Computed values

a-InGaZnO4 with OH coverage of 6.9 nm⁻², surface Ga atom (bonded to 4 O; 4.7 Å below the adsorbate-free surface's top heavy atom) beside intact adsorbed TaCl5, coverage 0.86 per nm²; r2SCAN+rVV10 (remark: one small patch, and a learned potential made the glass; the surface is metastable, as it has a lower form; at best metastable, as a reacted form is lower; a bond of the surface opens); shortest bond length Ga-O 1.86 Å; longest bond length Ga-O 1.87 Å